Calculated properties

| compound | symmetry | case | functional | remark | result |
|---|---|---|---|---|---|
| non-crystalline In-Ga oxide of metal composition In:Ga = 2:1 | - | O atom (neighbours Ga at 1.79 Å (which has 4 O), In at 2.04 Å (5 O), In at 2.27 Å (4 O); 3.27 Å from the defect) at an O vacancy (charge 0; the missing O was bonded to 2 In and 1 Ga; nearest metals In at 1.7 Å, In at 1.9 Å, Ga at 2.0 Å, In at 3.6 Å and In at 3.8 Å) | r2SCAN with half a core hole | such values missed their lab check; a learned potential made the glass | O K-edge absorption onset shift relative to the same atom without the defect -0.71 eV; O K-edge XANES centroid shift (same atom, with defect minus without) -0.04 eV |
| non-crystalline In-Zn oxide of metal composition In:Zn = 1:2 | - | hydroxyl's O at an O vacancy holding two H (charge +2) | LAK ΔSCF on r2SCAN geometries | a learned potential made the glass; without the cell's charged background, about 0.2 eV higher per unit of positive charge | average O 1s chemical shift from the mean oxygen binding energy in the defect-free film (7 sites) 1.61 eV; XPS binding-energy shift of O 1s from the oxygen average in the defect-free film (lowest value among 7 sites) 1.00 eV; highest O 1s core-level shift among 7 sites, relative to the mean O 1s binding energy of the defect-free film 2.12 eV |
| beta-Ga2O3 | C2/m | Cl–Be defect pair (Cl_O–Be_Ga), q = 0, sites: Ga (4 O at 1.84–1.87 Å) and O (3 Ga at 1.84–1.94 Å) | r2SCAN meta-GGA | - | 3-atom average of the O net atomic charge (Bader) at 2.1 Å from the defect center -1.43 e; 3-atom average of the Ga net atomic charge (Bader) at 3.0 Å from the defect center 1.93 e; Bader charge on a single O atom at 3.0 Å from the defect centre -1.29 e; Bader charge on a single O atom at 3.1 Å from the defect centre -1.29 e; Bader charge on a single Ga atom at 3.1 Å from the defect centre 1.96 e; Bader charge on a single O atom at 3.8 Å from the defect centre -1.30 e |
| amorphous Ga-Zn oxide (Ga:Zn = 2:1) | - | O atom (bonded to 2 Ga and 1 Zn; 2.99 Å from the defect) at an O vacancy holding one H (charge +1; as H on metal; the missing O was bonded to 2 Ga and 1 Zn; nearest metals Ga at 1.7 Å, Zn at 3.0 Å, Ga at 3.0 Å, Ga at 3.2 Å and Ga at 3.5 Å) | HSE06 on r2SCAN geometries | such values missed their lab check; a learned potential made the glass; includes a lasting rearrangement of the glass | ¹⁷O C_Q 6.10 MHz |